Calculated properties

glassy InGaZnO4, O atom (bonded to 2 In, 1 Ga and 1 Zn; 3.27 Å from the defect) at an O vacancy (charge 0; the missing O was bonded to 1 Ga and 3 Zn; nearest metals Zn at 1.7 Å, Zn at 1.8 Å, Ga at 1.8 Å, Zn at 2.6 Å and In at 3.4 Å) by r²SCAN (remark: such values missed their lab check; a learned potential made the glass) => oxygen-17 quadrupolar coupling C_Q 2.20 MHz, η_Q 0.66
amorphous ternary oxide containing indium and zinc in a mole ratio of 1 to 1, O atom (neighbours Zn at 1.97 Å (which has 3 O), In at 2.08 Å (5 O), In at 2.11 Å (5 O), Zn at 2.30 Å (5 O); 2.43 Å from the defect) at an O vacancy holding one H (charge +1; as H on metal; the missing O was bonded to 1 In and 3 Zn; nearest metals Zn at 1.9 Å, Zn at 2.0 Å, Zn at 2.1 Å, Zn at 2.7 Å and In at 3.0 Å) by r²SCAN (remark: such values missed their lab check; a learned potential made the glass; includes a lasting rearrangement of the glass) => oxygen-17 quadrupolar coupling C_Q 2.23 MHz, η_Q 0.65
amorphous In-Ga-Zn oxide (In:Ga:Zn = 4:2:3), O atom (bonded to 1 In, 1 Ga and 2 Zn; 3.77 Å from the defect) at interstitial H (charge +1; as a hydroxyl; nearest metals Zn at 2.3 Å, Zn at 2.4 Å, Zn at 2.4 Å, In at 2.5 Å and Ga at 3.0 Å) by r²SCAN (remark: such values missed their lab check; a learned potential made the glass) => oxygen-17 quadrupolar coupling C_Q -2.23 MHz, η_Q 0.75
amorphous ternary oxide containing indium and zinc in a mole ratio of 5 to 1, O atom (bonded to 3 In and 1 Zn at 2.11 to 2.26 Å), pristine, quenched model 2 by r2SCAN with semicore states (remark: such values missed their lab check; a learned potential made the glass) => oxygen-17 quadrupolar coupling C_Q -1.46 MHz
non-crystalline In–Ga–Zn oxide with [In]:[Ga]:[Zn] = 1:1:2, O atom (bonded to 1 Ga and 2 Zn; to 1 In, 1 Ga and 2 Zn without the defect; 3.54 Å from the defect) at an O vacancy (charge +2; the missing O was bonded to 3 In and 1 Zn; nearest metals In at 2.1 Å, In at 2.2 Å, Zn at 2.4 Å, In at 2.8 Å and Zn at 3.5 Å) by LAK on r2SCAN geometries (remark: such values missed their lab check; a learned potential made the glass; includes a lasting rearrangement of the glass) => oxygen-17 quadrupolar coupling C_Q 4.25 MHz
non-crystalline In–Ga–Zn oxide with [In]:[Ga]:[Zn] = 4:1:1, O atom (bonded to 3 In; 3.35 Å from the defect) at an O vacancy holding one H (charge -1; as H on metal; the missing O was bonded to 3 In and 1 Ga; nearest metals In at 1.6 Å, In at 1.7 Å, In at 2.5 Å, In at 3.3 Å and In at 3.4 Å) by HSE06 on r2SCAN geometries (remark: such values missed their lab check; a learned potential made the glass; it may ionize in a larger cell; metals trap two of the electrons, and in HSE06 such forms are almost never as stable as charge +1) => oxygen-17 quadrupolar coupling C_Q 5.56 MHz
non-crystalline In–Ga–Zn oxide with [In]:[Ga]:[Zn] = 10:1:1, O atom (bonded to 3 In and 1 Zn at 1.92 to 2.28 Å), pristine, quenched model 1 by HSE06 on r2SCAN geometries (remark: such values missed their lab check; a learned potential made the glass) => oxygen-17 quadrupolar coupling C_Q -2.80 MHz
amorphous In-Ga-Zn oxide (In:Ga:Zn = 5:1:3), O atom (bonded to 3 In and 1 Zn; 3.49 Å from the defect) at an O vacancy holding one H (charge -1; as H on metal; the missing O was bonded to 3 In and 1 Zn; nearest metals In at 1.9 Å, Zn at 2.3 Å, In at 2.3 Å, In at 2.5 Å and In at 3.7 Å) by r²SCAN (remark: such values missed their lab check; a learned potential made the glass; it may ionize in a larger cell; metals trap two of the electrons, and in HSE06 such forms are almost never as stable as charge +1) => oxygen-17 quadrupolar coupling C_Q 2.16 MHz, η_Q 0.70
non-crystalline In–Ga–Zn oxide with [In]:[Ga]:[Zn] = 2:2:1, O atom (bonded to 1 In and 2 Ga at 1.86 to 2.24 Å), pristine, quenched model 2 by r2SCAN with semicore states (remark: such values missed their lab check; a learned potential made the glass) => oxygen-17 quadrupolar coupling C_Q -3.22 MHz
non-crystalline In–Ga–Zn oxide with [In]:[Ga]:[Zn] = 3:1:2, O atom (bonded to 1 Ga and 3 Zn at 1.92 to 2.02 Å), pristine, quenched model 3 by HSE06 on r2SCAN geometries (remark: such values missed their lab check; a learned potential made the glass) => oxygen-17 quadrupolar coupling C_Q 0.73 MHz